Simulation summary

## AsCd2P3Si2 (space group C2, monoclinic)
r2SCAN meta-GGA results
⟨d⟩ from the Cd site to its 4 NNs: 2.590 angstrom

## Cd2O3Zn (space group Cc, monoclinic)
r2SCAN meta-GGA results
⟨d⟩ from the Cd site to its 4 NNs: 2.196 angstrom